Calculated properties

Calculations on Cu3BrI2 (Cm) (Cm order) with GGA-PBE yield a density of 5.458 g/cc, a mean distance to the closest neighbouring atom of 2.557 Å, a cell parameter a of 7.315 Å, a b lattice parameter of 12.67 Å, a c-axis lattice parameter of 7.301 Å and a cell angle beta (conventional cell) of 109.5 degrees. With PET-OMAD-S (machine-learned potential), we obtain for α-titanium (No. 194) (under uniaxial strain of +1.5% in the [0001] direction) a lowest zone-center optical phonon frequency (negative if imaginary) of 128.4 1/cm. Calculations on NbTeF2 (P4/mmm) with LDA yield a density of electronic states g(E) within roughly 0.2 eV on either side of the Fermi level of 0.562 states/eV per atom and an average band velocity magnitude at E$_F$ of 4.683 10⁵ m/s. With rev-vdW-DF2, we obtain for MoWO5 (I4mm) (at 5 GPa) a computed band gap of 0.00 eV.